Computed values

compound	space group	method	result	experiment
Mg2Cu	Fddd	rev-vdW-DF2	lattice constant a 5.250 Å; lattice constant b 8.995 Å; lattice constant c 18.245 Å	a = 9.07 Å (oF48, on the paper's own axes)
scacchite (MnCl2)	R-3m	MS2	lattice constant a 3.672 Å; lattice constant c 18.645 Å	a = 3.69, c = 17.461 Å (rhombohedral, 298 K, hexagonal axes, X-ray powder diffraction)